First-principles data

DFT (LDA) gives In2Ga2S2TeSe in Pm a formation energy from the elements of -0.49 eV/atom.

DFT-PBEsol predicts that BeCd3TeS3 in R3m has a formation energy from the elements of -0.59 eV/atom.

MACE-MPA-0 (machine-learned potential) gives BaCaSe2 in P63/mmc a formation energy from the elements of -1.98 eV/atom.

DFT-r2SCAN gives ScTi5 intermetallic in P-62m a formation energy from the elements of 0.03 eV/atom.

DFT-HSE06 gives the cesium tin lead antimonide Cs4SnPbSb4 in I222 a formation energy from the elements of -0.41 eV/atom.

DFT (LDA) predicts that MoCu2Al intermetallic in P6_3/mmc (remark: doubtful: it includes the strain energy of another functional's geometry) has a formation energy from the elements of 0.19 eV/atom.

DFT-r2SCAN predicts that Bi6S2Se2Te5 in C2/m (remark: doubtful: it includes the strain energy of another functional's geometry) has a formation energy from the elements of -0.33 eV/atom.

MACE-MPA-0 (machine-learned potential) predicts that Zn2Mn2S3Te in Pm has a formation energy from the elements of -0.45 eV/atom.

DFT-r2SCAN gives the lanthanum gold sulfide LaAuS2 in R-3m a formation energy from the elements of -1.54 eV/atom.

DFT-PBEsol gives the scandium tantalum titanium phosphide ScTaTi2P2 in I4mm a formation energy from the elements of -1.09 eV/atom.

SCAN predicts that HfAuCd2 in F-43m has a formation energy from the elements of -0.26 eV/atom.

PET-OMAD-S (machine-learned potential) predicts that the calcium tin sulfide Ca2SnS3 in Immm has a formation energy from the elements of -1.62 eV/atom.